{"compound": "SF3Cl + F⁺ + 2e⁻ channel in the electron ionization of gas-phase SF4Cl", "method": "CCSD(T)//ωB97X-D3(BJ)", "remark": "not checked against measurements", "thermochemical threshold at 0 K [eV]": 19.14}